| Formula | Symmetry | Case | Functional | Remark | Result |
|---|---|---|---|---|---|
| HfSi5N8 | I-4, #82 | - | PBEsol | doubtful | hole mass (harmonic mean over directions) 1.921 m_e |
| Al3AsSb2 | P3m1, #156 | -3% (10-10) biaxial strain | revTPSS | - | hole mass (harmonic mean over directions) 0.217 m_e; energy relative to the unstrained cell 18.40 meV/atom; mean in-plane stress, positive in tension -3.652 GPa |
| Ca3SnSe4 | Pmmm, #47 | - | PBEsol | - | hole mass (harmonic mean over directions) 0.252 m_e; shear modulus (Hill average) 31.25 GPa; Young's modulus (Hill average) 78.17 GPa; Poisson's ratio (Hill average) 0.251; longitudinal speed of sound in a polycrystal 4.587 km/s |
| Na3YF6 | Fm-3m | - | SCAN | doubtful | hole mass (harmonic mean over directions) 4.634 m_e |